Simulation summary

Compound & Symmetry & System & Theory & Remark & Result \\
\hline
amorphous In-Zn oxide (In:Zn = 1:5) & - & O atom (bonded to 1 In and 3 Zn at 1.99 to 2.15 Å), defect-free, quenched sample 4 & LAK on r²SCAN geometries & such values missed their lab check; a learned potential made the glass & ¹⁷O quadrupolar coupling constant C_Q -1.72 MHz \\
a-InGaZnO4 terminated by OH at an areal density of 6.9 nm⁻² & - & band of the rock of CH3 bonded to C (mixed with the rock of CH2 bonded to C and O; the 3rd highest in wavenumber of 3 such; 4 modes per cell) at the reacting site after the step O-H* + Si(OEt)4 → O-Si(OEt)3* + EtOH, slab model with a cell area of 1.2 nm² & PBEsol & not checked against measurements; one small patch, and a learned potential made the glass; the product may have lower forms & integrated IR absorption intensity per cell, polarised along the surface normal 7.6 km/mol \\
As dangling bond (backed by two Ga and one Al) with added NH2 near the interface of Al2O3 on As-terminated GaAs(001) & - & in GaAs, 1.0 Å from the lower As-terminated GaAs(001)/Al2O3 interface (no. 2) & HSE06 & one site in one model; the passivant also bonds to other atoms & net spin polarization N↑ − N↓ in charge state 0 0.00 Bohr magnetons \\
F-43m CdTe containing 2.3×10²⁰ cm⁻³ of Li_Cd defects (1.56% of Cd sites) & - & neutral dopants in a periodic supercell, lattice constants fixed at the undoped r2SCAN+rVV10 values, without SOC & LAK on r²SCAN geometries & the same calculation in HSE06 missed its lab check & calculated energy gap change of the dopant-free host with an equal number of holes in a homogeneous neutralizing background 0.003 eV; optical band gap widening (undoped host, same hole concentration, jellium background) 0.167 eV; optical mass m_opt with the acceptors replaced by host atoms and jellium at the same hole count 0.605 mₑ; unscreened plasma frequency ħω_p (undoped host, same hole density, compensating jellium) 0.717 eV \\
one iridium atom incorporated in gamma-phase TiAl at the aluminum lattice site 2.7 Å below the (110) surface terminated by aluminum & - & indexed on the four-atom unit cell & RPBE on rescaled rev-vdW-DF2 geometries & the same calculation in rev-vdW-DF2 missed its lab check on pure metals & Ir_Al defect formation energy with chemical potentials from solid Ir and solid Al -1.02 eV; segregation energy E_seg with respect to the same type of site at a depth of 5.5 Å (negative if this site is favoured) -0.04 eV \\
protolytic elimination of H2 from GeH3I + HI to form GeH2I2 in the gas phase & - & - & transition-state theory with Eckart tunneling on r²SCAN-D4//ωB97X-D3(BJ) & the same calculation in ωB97M-V missed its lab check on rates & log10(k∞/cm³ molecule⁻¹ s⁻¹) at 100 °C -31.0; log10(k∞/cm³ molecule⁻¹ s⁻¹) at 200 °C -27.1; log10(k∞/cm³ molecule⁻¹ s⁻¹) at 300 °C -24.6; log10(k∞/cm³ molecule⁻¹ s⁻¹) at 400 °C -22.8 \\
rock-salt PbSe & Fm-3m & interstitial Cu, with the pure elements as reservoirs & r²SCAN+rVV10 with HSE06 band edges & a lower state may be missing; not checked against measurements & formation energy ΔEf with the Fermi level at the center of the bandgap 0.87 eV; thermodynamically stable charge state at EF = E_VBM + Eg/2 1 e \\
cassiterite (tin(IV) oxide) & - & Sn vacancy, total magnetic moment 1 μB for q = -3 and 0 μB for q = -4 & DD-r²SCAN + one-dimensional multiphonon theory with HSE06 coupling & an unsure charge correction; the carrier changes its orbital on the way; such values missed their lab check badly, and real capture can be far faster & σn (direct multiphonon, 300 K, q = -3) 3.5e-20 cm² \\
(101)-oriented alpha-cristobalite SiO2 with 4.9 Q3 Si-OH surface sites per nm² & - & band of the Hf-O stretch of OH bonded to Hf (mixed with the bend of OH bonded to Hf; the 2nd highest in wavenumber of 3 such; one mode per cell) at the reacting site before the step Hf-O-H* + GaMe3 → Hf-O-GaMe2* + CH4 (earlier: HfCl4 binds at O-H and loses Cl as HCl, then H2O replaces the grafted group's Cl with OH, releasing HCl (three times)), slab model with a cell area of 1.6 nm² & PBEsol & not checked against measurements; less sure, as it couples to atoms that were held; rough, from few k-points & total in-plane IR intensity per cell (both components added) 52 km/mol \\
clean (110) surface of GaP & - & etch step *Ga + *PH2 + HBr(g) → *Ga-Br + PH3(g) (HBr turning PH2 into PH3; once the site has reacted with 2 HBr), in-plane supercell area: 1.25 nm2 & RPBE//r²SCAN+rVV10 & not checked against measurements & adsorption energy of the unreacted molecule (negative = exothermic) 0.11 eV; energy of reaction between the separated reactants and the separated products 0.15 eV; ΔE_rxn (separated reactants → separated products, most favourable site found) -0.94 eV; final-state energy before desorption, relative to the separated reactants 0.13 eV \\
the reaction Si3H8* → SiH3SiHSiH3* + H* on Si-terminated tetragonal MoSi2(112) precovered with 1.8 C6H6 per nm² & - & 1.65 nm² cell & harmonic transition-state theory on optB88-vdW//rev-vdW-DF2 & the same calculation in rev-vdW-DF2 missed its lab check on clean surfaces' barriers; an adsorbed state may be short-lived & log10(k_rev/s⁻¹) at 300 °C, per site at unit coverages -0.1 \\
trigonal divanadium nitride & P-31m, trigonal & substitutional Cr impurity at the vanadium site & RPBE on r²SCAN geometries & not checked against measurements & defect formation energy of dissolved Cr, chemical potentials fixed by bulk Cr and bulk V 0.92 eV \\
hexagonal niobium diboride & P6/mmm, hexagonal & substitutional Ag impurity at the B site & RPBE on r²SCAN geometries & not checked against measurements & defect formation energy of dissolved Ag, chemical potentials fixed by bulk Ag and bulk B 4.83 eV \\
tetragonal germanium oxide & - & substitutional Os impurity at the Ge site, charge 0, spin 1, about D2h symmetry, nucleus: Os with 6 O at 1.95 to 1.97 Å, part of the defect and with the most spin & DD-PBE0 on HSE06 geometries & transition-metal guests' couplings missed their lab check; much of the isotropic part may be the PAW potential's error; the PAW potential made test molecules' isotropic parts too large; the orbital term is left out, and may be large; the isotropic part lacks core polarization & isotropic part of the ¹⁸⁹Os hyperfine tensor -400 MHz \\
cubic SrTiO3 (Pm-3m) with Si on 12.5% of the Ti sites (2.1×10²¹ cm⁻³) & - & periodic array of neutral dopants, at the undoped r2SCAN lattice, no spin-orbit coupling & r2SCAN & not checked against measurements & electron–dopant scattering potential (rms matrix element × cell volume) for states 0.80 Å⁻¹ apart and 0.09 eV from the band edge 48 eV Å³ \\
otherwise H-saturated Si(110) surface & - & band of the Ge-H stretch of GeH bonded to Ge and two Si (one mode per cell) at the reacting site after the step SiH3CH3(g) → SiH2CH3* + H* (at two bonded surface atoms (bare Ge and bare Ge)), slab model with a cell area of 1.3 nm² & rev-vdW-DF2 & the product may have lower forms & harmonic wavenumber 1960 1/cm \\